Simulation summary

Calculations on KNa5H4F2 [Cm] with HSE06 hybrid DFT (remark: doubtful: it includes the strain energy of another functional's geometry) yield an excess enthalpy over a mechanical mixture of P-3m1 K3H2F and P-3m1 Na3H2F of 25.38 meV atom⁻¹.